Formula  Symmetry  Method  Result
CuAsO4  C2/m  PBEsol+DMFT  largest long-lived d-shell local moment in the paramagnetic state 0.000 μB; highest instantaneous on-site magnetic moment of the d electrons 0.827 μB
SrRhO6Br  P312  EV93  theoretical E_g (direct) 0.955 eV